First-principles data

formula & symmetry & expt. & functional & position of the strongest Raman peak [cm⁻¹] & percentage of the total Raman spectral area in the strongest line & absolute Raman scattering efficiency of the strongest line [×10⁻⁹ per cm per sr] & total Raman scattering efficiency S [×10⁻⁹ per cm per sr] & average electronic dielectric constant \\
\hline
Rb₂GeSi₃O₉ & P6₃/m & - & DFT (r2SCAN) & 501 & 37 & 33 & 91 & 2.73 \\
Tl2SiS3 & P-1 & - & r2SCAN+rVV10 and r2SCAN & 404 & 28 & 1200 & 4300 & 6.28 \\
CAs2O5 & P1 & - & r2SCAN+rVV10 and r2SCAN & 575 & 26 & 200 & 760 & 3.28 \\
K2HAsO4·6H2O & Cc & - & DFT (r2SCAN) & 3014 & 7 & 21 & 300 & 2.18 \\
Zn3ScAlO6 & R3m & - & DFT (r2SCAN) & 385 & 64 & 56 & 87 & 3.82 \\
ordered In₀.₂₅Al₀.₇₅Sb & P4̄3m & - & r2SCAN+rVV10 and r2SCAN & 53 & 26 & 1700 & 6600 & 11.00 \\
Na₂UTeO₇ & Ama2 & - & DFT (r2SCAN) & 716 & 32 & 420 & 1300 & 3.73 \\
SbPS & P1 & - & r2SCAN+rVV10 and r2SCAN & 272 & 44 & 43000 & 98000 & 9.54 \\
CaLaPTe & R3m & - & r2SCAN+rVV10 and r2SCAN & 239 & 42 & 960 & 2300 & 8.33 \\
RuSbAs & Pmn21 & - & DFT (r2SCAN) & 217 & 28 & 6400 & 23000 & 21.21 \\
Na₂Se₂ (sodium diselenide) & P6₃/mmc & - & r2SCAN+rVV10 and r2SCAN & 252 & 57 & 13000 & 23000 & 5.06 \\
BaSn₂O₃ & C2/c & - & DFT (r2SCAN) & 96 & 24 & 1400 & 5900 & 5.40 \\
tetragonal strontium magnesium molybdate & - & - & DFT (r2SCAN) & 823 & 61 & 720 & 1200 & 4.41 \\
As₂Se₅ (arsenic pentaselenide) & Fdd2 & - & r2SCAN+rVV10 and r2SCAN & 266 & 25 & 3700 & 15000 & 6.38 \\
Gd2S3-type yttria & Pnma & Y2O3 (Ia-3): electronic permittivity = 3.7 (from n squared) & DFT (r2SCAN) & 368 & 21 & 53 & 260 & 4.39 \\
BiS2 & P21 & - & r2SCAN+rVV10 and r2SCAN & 276 & 30 & 16000 & 52000 & 12.06 \\